Simulation summary

Task: estimate the r2SCAN+rVV10 result for the reaction O-WCl4* + SiH4 → O-WHCl3* + SiH3Cl (ligand swap with a co-reactant; following O-H* + WCl5 → O-WCl4* + HCl; the grafted W is bonded to one O and one OH of the surface) on α-cristobalite SiO2(101) with 4.9 single silanols per nm² (1.63 nm² cell).
Answer: change in activation energy on including ZPE, with the adsorbed state as the initial state 0.01 eV, zero-point correction to E_TS, with the separated reactants as the zero of energy 0.05 eV, zero-point correction to E_ads before reaction 0.04 eV and zero-point vibrational contribution to the energy of reaction, from isolated reactants to isolated products 0.01 eV

Q: What does r2SCAN+rVV10 give for the reaction O-H* + O-WF5* → (O)2WF4* + HF (later ligand exchange; following O-H* + WF6 → O-WF5* + HF; the grafted W is bonded to one O of the surface) on hydroxylated α-Al2O3(0001), with 15.3 bridging OH per nm² (1.37 nm² cell)?
A: The E_ZPE(TS) − E_ZPE(initial state) is -0.09 eV and the ΔZPE of reaction (to separated products) is -0.10 eV.

Q: What does r2SCAN+rVV10 give for the reaction Mg (adatom) + Ga (top layer) → Mg (top layer) + Ga (adatom) (an adatom's exchange into the top layer) on unpassivated clean GaAs(110) surface (lateral cell area of 1.35 nm²)?
A: The E_ZPE(TS) − E_ZPE(initial state) is -0.02 eV and the ZPE correction to the reaction energy is -0.01 eV.

Q: What does r2SCAN+rVV10 give for the etch step *TiF + HF(g) → *TiF-F + H (on 1 OH) (HF splitting its H-F bond; once the site has reacted with 1 HF) on clean (001) surface of anatase TiO2 (A = 1.28 nm² per surface cell)?
A: The ZPE(TS) − ZPE(adsorbed state) is -0.02 eV, the ZPE(TS) − ZPE(separated reactants) is 0.06 eV, the ΔZPE of adsorption before reaction is 0.08 eV and the ΔZPE of reaction (separated reactants → product) is 0.11 eV.